Calculated properties

Formula  Symmetry  Method  Result
LuFe2CrO6  No. 1  r²SCAN+U  density 6.85 g/cm³; energy above competing phases 37 meV/atom
ReBr2Cl2  Fdd2  r²SCAN+rVV10  bulk modulus 33 GPa